According to ωB97X-D3(BJ), the TS for gas-phase activation of PH₃ by Pt(CH₃)₂ via oxidative addition to form PtH(CH₃)₂(PH₂) (triplet PES) has a breaking phosphorus–hydrogen bond distance of 1.50 Å, a bond order (Mayer) of the P–H bond undergoing cleavage of 0.77, a forming Pt–P bond length of 2.43 Å, a Mayer bond order between the bond-forming Pt and P atoms of 0.55, a forming Pt–H bond length of 1.89 Å and a Mayer bond order between the bond-forming Pt and H atoms of 0.21.